Simulation summary

formula & space group & case & theory & lattice thermal conductivity along the a axis [W/m-K] & κ$_{ph}$ ∥ b [W/m-K] & lattice thermal conductivity along the c axis [W/m-K] \\
\hline
KLiThSe3 & Cmcm & at 300 K & r2SCAN+rVV10 & 2.6 & 0.46 & 1.7 \\